Simulation summary

Formula  Symmetry  System  Method  Remark  Result
NbW2  P-3m1  neutral W-on-Nb antisite, 36-atom cell  GGA-PBEsol  -  mean density of states in a window of roughly ±0.4 eV centred on EF 0.462 states/eV per atom
Sn3TeSe3  P21/m  -  GGA-PBEsol  -  mean density of states in a window of roughly ±0.4 eV centred on EF 0.389 states/eV per atom
Ca5Mg4Y  P4/mmm  (101) surface, 15.2 Å film  r2SCAN+SOC  doubtful: it includes the strain energy of another functional's geometry  E_surf 0.7 J/m²
V4CrMn3  No. 123  molybdenum substitutional on chromium, 1/4 substitution  HSE  doubtful: the average over energy may be far from the value at the Fermi level itself, and can even change the other way  mean density of states in a window of roughly ±0.4 eV centred on EF 0.371 states/eV per atom
Ba2SrAlO  No. 123  -  r²SCAN  -  average volume per atom 31 Å³/atom
SrPtIn  No. 157  tin substitutional on indium, 1/9 substitution  PET-MAD-S 1.6 (machine-learned potential)  -  substitutional energy -0.1 eV
Hf6Sb2As  P-62m  (10-10) surface, 6.5 Å film  vdW-DF  -  mean density of states in a window of roughly ±0.2 eV centred on EF 0.864 states/eV per atom
HfSiC2  No. 26  (010) slab, 18.6 Å thick  OFR2  -  EA 3.3 eV
Ag2CdGeSe3Te  Cm  (010) surface, 8.4 Å film  HSE  -  VBM depth below vacuum 6.2 eV
Tl2PtCl5Br  No. 107  neutral hydrogen in an interstitial position, 36 atoms per supercell  HSE  -  maximum host-atom displacement 0.775 Å
ordered MgS0.5Te0.5  No. 160  (11-20) slab, 12.8 Å thick  HISS+SOC  -  theoretical bandgap 3.2 eV
GdPd2Ga2Si  Cmmm  -  r²SCAN  -  average volume per atom 17 Å³/atom